Calculated properties

1. CuInSnO4 (Pmc21, no. 26): MACE-MPA-0 (machine-learned potential) (remark: without LO-TO splitting) top optical phonon 551 cm⁻¹
2. LiSb (P4/mmm, no. 123): vdW-DF density of states within about 0.2 eV of the Fermi level 0.347 states/eV per atom, mean Fermi velocity 11.95 10⁵ m/s, shear modulus (Hill average) 11.12 GPa, Young's modulus (Hill average) 30.30 GPa, elastic constant C11 95.64 GPa, elastic constant C12 7.44 GPa